Simulation summary

- methylated amorphous SiO2 with 2.8 Si-CH3/nm² and 1.4 OH/nm² (model of SiOCH), reaction O-H* + Ru(tmm)(CO)3 → O-Ru(CO)3(tmm·H)* (Ru(tmm)(CO)3 = tricarbonyl(trimethylenemethane)ruthenium) at a full inhibitor layer of 1,3-diisopropylimidazol-2-ylidene (bound by IiPr + H* → C9H17N2*; 0.7 per nm²), 1.45 nm² of surface per supercell: r2SCAN+rVV10 (remark: not checked against measurements; one patch of a glass that a learned potential made; the slab may have a lower form) ΔE‡ relative to the separated reactants 2.08 eV, activation barrier from the adsorbed state 2.64 eV, change in transition-state energy due to the inhibitor (inhibited − uninhibited, most favorable site on each) 1.63 eV, energy of the adsorbed products relative to the separated reactants 1.05 eV
- bare TiN(100) surface, Mo(CO)6 adsorbed on a full inhibitor layer of aniline (bound by aniline → C6H6N* + ½ H2; 4.5 per nm²), less one molecule per cell,, 1.78 nm² of surface per supercell: r2SCAN+rVV10 (remark: its electronic state is in doubt) d_min(O_molecule–H_inhibitor) 2.46 Å, vertical distance of the precursor's Mo above the undisturbed layer's highest heavy atom 1.8 Å, net Bader charge of the adsorbed molecule -0.05 e
- clean Ir(111), reaction HfCp(NMe2)3 → Hf(NMe2)3* + C5H5* (HfCp(NMe2)3 = (cyclopentadienyl)tris(dimethylamido)hafnium), 1.02 nm² of surface per supercell: r2SCAN+rVV10 (remark: this method missed its lab check on barriers; crowded by its periodic images) ΔE‡ relative to the separated reactants -1.99 eV
- bare Cu(111) surface relative to amorphous Ta2O5 with 4.7 OH nm⁻², initial uptake of bis(cyclopentadienyl)dimethylhafnium with no inhibitor, under 10 Pa of precursor: transition-state theory on rev-vdW-DF2//r2SCAN+rVV10 (no better than guessing on published processes) (remark: this method missed its lab check on sticking probabilities; first steps on ideal surfaces, not a film's selectivity; one patch of a glass that a learned potential made; the limits are for a further step that takes 1 s or no time; the slab has a lower form; this approach missed its lab check on selectivity; uptake on Cu(111) may be too high; uptake on Ta2O5 may be too high) lower limit of log10 r_uptake(Cu(111)) − log10 r_uptake(Ta2O5) at 150 °C -10.5, lower limit of log10 r_uptake(Cu(111)) − log10 r_uptake(Ta2O5) at 250 °C -9.4, lower limit of log10 r_uptake(Cu(111)) − log10 r_uptake(Ta2O5) at 350 °C -8.3, upper limit of log10(R_Cu(111)/R_Ta2O5) for uptake at 150 °C -6.8, upper limit of log10(R_Cu(111)/R_Ta2O5) for uptake at 250 °C -6.6
- wurtzite CoO(0001) with 5.7 bridging OH per nm² (a model of native cobalt oxide), reaction C6H11O* + H* → C6H12O at a full inhibitor layer of 3-hexyne (bound by hexyne + H* → C6H11*; 2.8 per nm²), 1.40 nm² of surface per supercell: transition-state theory on r2SCAN+rVV10 (remark: this method missed its lab check on layers' densities and losses; the saddle may be that of another motion) Arrhenius activation energy of the forward reaction at 250 °C 1.77 eV, log10 of the forward Arrhenius prefactor in s⁻¹ at 250 °C 13.6, common logarithm of the forward-reaction rate coefficient in s⁻¹ at 250 °C -3.4, log10(k_−1/s⁻¹) for the reverse step at 250 °C 10.9
- bare Co(0001), reaction HfCp2Cl2 → C10H9Cl2Hf* + H* (by C-H scission; HfCp2Cl2 = dichlorobis(cyclopentadienyl)hafnium), 0.84 nm² cell: RPBE//r2SCAN+rVV10 (remark: not checked against measurements) ΔEr for forming the adsorbed products from the non-interacting reactants, with the surface annealed 0.98 eV
- monoclinic HfO2(001) (aminated, bridging NH2: 3.8 nm⁻², bridging OH: 3.8 nm⁻²), reaction O-H* + MoOCl4 → O-MoOCl3* + HCl, 1.06 nm² of surface per supercell: HSE06-D3(BJ)//r2SCAN+rVV10 (remark: not checked against measurements; the slab has a lower form) reaction energy including product desorption, relative to the separated reactants -0.47 eV
- bare NiSi(010) surface, indexed in Pnma with b as the shortest axis, tetrakis(dimethylamido)hafnium adsorbed on a full inhibitor layer of aniline (bound by aniline → C6H6N* + H*; 2.7 per nm²), 1.13 nm² slab cell, gas phase at 10 Pa: transition-state theory on rev-vdW-DF2//r2SCAN+rVV10 (remark: not checked against measurements; the slab has a lower form; with estimated vibrations) log10 θeq of the intact molecule at 250 °C, neglecting reactions -7.1
- ZnO(0001) (wurtzite, hydroxylated, bridging OH 5.6/nm²), reaction [C4H9S]* + HfCl4 → Cl* + [C4H9S]HfCl3* at a full inhibitor layer of butanethiol (bound by BuSH + OH* → C4H9S* + H2O; 5.5 per nm²), 1.44 nm² of surface per supercell: r2SCAN+rVV10 (remark: not checked against measurements; in the adsorbed product the ligand only bridges to the surface; other bonds change too; the polar slab has an unscreened field) energy of the adsorbed products relative to the separated reactants 0.51 eV
- bare tetragonal W2N(001), of the β-Mo2N type versus amorphous SiO2 with 4.1 OH per nm², initial uptake of HfCl4 with no inhibitor, under 10 Pa of precursor: transition-state theory on r2SCAN+rVV10 (no better than guessing on published processes) (remark: this method missed its lab check on sticking probabilities; first steps on ideal surfaces, not a film's selectivity; one patch of a glass that a learned potential made; the slab has a lower form; this approach missed its lab check on selectivity; uptake on W2N(001) may be too high) log10 of the uptake rate on W2N(001) over that on SiO2 at 150 °C 0.0, log10 of the uptake rate on W2N(001) over that on SiO2 at 250 °C 0.0, log10 of the uptake rate on W2N(001) over that on SiO2 at 350 °C 0.0
- Si0.5Ge0.5(100)-2×1 surface with one hydrogen atom bonded to each end of every dimer, reaction Si-H* + MoOCl4 → Si-Cl* + MoHOCl3, 1.22 nm² of surface per supercell: HSE06-D3(BJ)//r2SCAN+rVV10 (remark: r2SCAN+rVV10 missed its lab check on barriers; a higher saddle may lie on the way; a lower path may exist; one random arrangement of the alloy) ΔE‡ relative to the separated reactants -0.42 eV
- clean Cu(111), reaction TiBr4 → TiBr3* + Br* at a full inhibitor layer of aniline (bound by aniline → C6H6N* + ½ H2; 5.4 per nm²), 1.48 nm² of surface per supercell: r2SCAN+rVV10 (remark: not checked against measurements; a surface atom is drawn up, over an unknown barrier; the inhibitors move aside, over an unknown barrier; the top may be a constrained point on the way into the layer; the top of the way in, as none of the reaction's own was located) ΔE‡ relative to the separated reactants 2.35 eV, change in transition-state energy due to the inhibitor (inhibited − uninhibited, most favorable site on each) 4.19 eV
- AlN(0001), with NH2 on three in four of the top Al atoms and NH3 on the rest, carrying the product of Ru(PhEt)(Et-chd) → Ru(PhEt)* + Et-chd, reaction Ru(PhEt)* + H2 → Ru(H2)* + PhEt (with the co-reactant's H-H bond parted), 1.00 nm² slab cell, gas phase at 10 Pa: transition-state theory on rev-vdW-DF2//r2SCAN+rVV10 (remark: not checked against measurements; a higher saddle may lie on the way; a lower path may exist; includes a rearrangement of the surface; the polar slab has an unscreened field; the precursor's own reaction is doubtful) Arrhenius Ea of the reaction from the adsorbed state at 250 °C 0.94 eV, log10 k_fwd (k_fwd in s⁻¹, adsorbed reactant) at 250 °C 2.5
- Cu2O(100) with 5.6 bridging OH per nm² (a model of copper's native oxide), carrying the product of O-H* + Ru(EtCp)(NC4H4) → O-Ru(EtCp)* + pyrrole, reaction Ru(EtCp)* + H2 → RuH(EtCp)* + H* (with that H on an atom that held the fragment), 1.43 nm² of surface per supercell: r2SCAN+rVV10 (remark: not checked against measurements; a lower path may exist; the precursor's own reaction is doubtful) activation barrier from the adsorbed state 1.02 eV, ΔE‡ relative to the separated reactants 0.90 eV
- clean W(110), reaction Hf(NMe2)4 → C8H23HfN4* + H* (by C-H scission; Hf(NMe2)4 = tetrakis(dimethylamido)hafnium) at a full inhibitor layer of pentanenitrile (bound by BuCN → C5H8N* + ½ H2; 2.7 per nm²), 1.48 nm² slab cell, gas phase at 10 Pa: transition-state theory on optB88-vdW//r2SCAN+rVV10 (remark: not checked against measurements; with estimated vibrations) Arrhenius Ea of the reaction from the adsorbed state at 250 °C 0.94 eV, log10 k_fwd (k_fwd in s⁻¹, adsorbed reactant) at 250 °C -0.6, log10 of the reactive sticking coefficient at 250 °C -10.4
- bare Mo(110), reaction MoO2Cl2 → MoOCl2* + O* at a full inhibitor layer of butanethiol (bound by BuSH → C4H9S* + ½ H2; 5.9 per nm²), less one molecule per cell,, 1.54 nm² cell, gas at 10 Pa: transition-state theory on optB88-vdW//r2SCAN+rVV10 (remark: not checked against measurements; from a constrained structure, not a true saddle; its electronic state is in doubt; the top may be a constrained point on the way into the layer; with estimated vibrations) log10(k_−1/s⁻¹) for the reverse step at 400 °C -8.5, log10 of the reactive sticking coefficient at 400 °C -0.2
- amorphous WO3 slab with a surface OH density of 4.1 per nm², modeling the native oxide on tungsten, reaction C4H10O3P* + H* → C4H10 + HO3P* at a full inhibitor layer of butylphosphonic acid (bound by BuPO3H2 + OH* → PC4H10O3* + H2O; 1.4 per nm²), 1.46 nm² of surface per supercell: ωB97M-V//r2SCAN+rVV10 (remark: r2SCAN+rVV10 missed its lab check on layers' densities and losses; one patch of a glass that a learned potential made; other bonds change too) reaction energy with products adsorbed 0.75 eV, reaction energy including product desorption 1.19 eV, ΔE_des (gaseous product) 0.43 eV
- hydroxylated rutile SnO2(110), with 4.7 terminal OH and 4.7 bridging OH per nm², reaction O-H* + MoCl5 → O-MoCl4* + HCl, 1.29 nm² cell, gas at 10 Pa: transition-state theory on optB88-vdW//r2SCAN+rVV10 (remark: r2SCAN+rVV10 missed its lab check on sticking probabilities; includes a surface proton's move; other bonds change too; sensitive to the slab's thickness; the saddle may be that of another motion) log10 of the site-normalized net reaction rate in s⁻¹ at 150 °C, with competing channels neglected 4.1, log10 of the site-normalized net reaction rate in s⁻¹ at 250 °C, with competing channels neglected 4.1, log10 of the site-normalized net reaction rate in s⁻¹ at 350 °C, with competing channels neglected 4.1, log10 of the site-normalized net reaction rate in s⁻¹ at 450 °C, with competing channels neglected 4.1
- clean Ru(0001), tricarbonyl(trimethylenemethane)ruthenium adsorbed on a full inhibitor layer of pinacolborane (bound by HBpin → BC6H12O2* + ½ H2; 2.5 per nm²), 1.57 nm² of surface per supercell: r2SCAN+rVV10 (remark: not checked against measurements) molecular E_ads, negative for exothermic adsorption -0.50 eV
- bare Pt(111), reaction MoO2(acac)2 → MoO(acac)2* + O* (MoO2(acac)2 = bis(acetylacetonato)dioxomolybdenum), 1.67 nm² cell: RPBE//r2SCAN+rVV10 (remark: r2SCAN+rVV10 missed its lab check on barriers; a higher saddle may lie on the way; an unconfirmed saddle; its electronic state is in doubt) activation barrier from the adsorbed state 0.31 eV, ΔE‡ relative to the separated reactants 2.24 eV
- dimerized Ge(100)-(2×1) surface saturated with one H atom per dimer atom, HfCl4 adsorbed, 1.28 nm² of surface per supercell: r2SCAN+rVV10 nearest-neighbor distance from the molecule's Hf to surface H 2.32 Å
- Si(100)-(2×1), with one H on each dimer atom, reaction Hf(OiPr)4 → HfC12H28O4(H)* (in which the surface's Si-H bond parts, with what it took from the surface in brackets; Hf(OiPr)4 = tetraisopropoxohafnium), 2.36 nm² cell, gas at 10 Pa: transition-state theory on HSE06-D3(BJ)//r2SCAN+rVV10 (remark: r2SCAN+rVV10 missed its lab check on sticking probabilities; other bonds change too; the product can fall back, so it assumes a further step that takes 1 s; with estimated vibrations) log10 of the site-normalized net reaction rate in s⁻¹ at 150 °C, with competing channels neglected -9.1, log10 of the site-normalized net reaction rate in s⁻¹ at 250 °C, with competing channels neglected -10.6, log10 of the site-normalized net reaction rate in s⁻¹ at 350 °C, with competing channels neglected -11.6, log10 of the site-normalized net reaction rate in s⁻¹ at 450 °C, with competing channels neglected -12.3
- disordered RuO2/Ru(0001) with 3.8 OH nm⁻², a stand-in for ruthenium's native oxide, reaction hexyne → C6H9* + H* (by C-H scission; hexyne = 3-hexyne), 1.57 nm² of surface per supercell: r2SCAN+rVV10 (remark: one patch of a glass that a learned potential made) Bader net atomic charge of the reacting Ru at the saddle point 1.55 e, Bader net atomic charge of the reacting O at the saddle point -0.94 e, Bader net atomic charge of the reacting C at the saddle point -0.08 e, Bader net atomic charge of the reacting H at the saddle point 0.46 e
- hydroxylated hexagonal La2O3(0001) (10.0 OH/nm²), reaction MoCl5 → MoCl4* + Cl* at a full inhibitor layer of butanethiol (bound by BuSH + OH* → C4H9S* + H2O; 5.8 per nm²), 1.20 nm² of surface per supercell: HSE06-D3(BJ)//r2SCAN+rVV10 (remark: not checked against measurements; a structure isn't fully relaxed; a surface atom is drawn up, over an unknown barrier; from a constrained structure, not a true saddle; its electronic state is in doubt; the slab has a lower form; the surface has many forms, and lower ones may exist) activation barrier from the adsorbed state 3.57 eV